First-principles data

## CH3C(CH)O on Mo(321)
rev-vdW-DF2 results
shortest bond from adsorbate C to surface Mo: 2.18 Å
shortest bond from adsorbate O to surface Mo: 2.11 Å
C-H bond length within the adsorbate: 1.10 Å
longest C-C bond length within the adsorbate: 1.50 Å
C-O bond length within the adsorbate: 1.39 Å